First-principles data

Co$_2$SrBa$_2$O$_6$ (R-3m); r2SCAN+U shifted to the HSE06 gap; optical absorption edge at 1 μm⁻¹ (direct transitions only): 3.67 eV; computed onset–gap separation (E$_{onset}$ − E$_{gap}$): 0.07 eV; optical absorption edge at 10 μm⁻¹ (direct transitions only): 4.04 eV; direct optical absorption coefficient α at λ = 589 nm: 0.00 per μm; ideal solar cell efficiency for a 0.5 μm thick absorber with direct absorption only: 0.6 %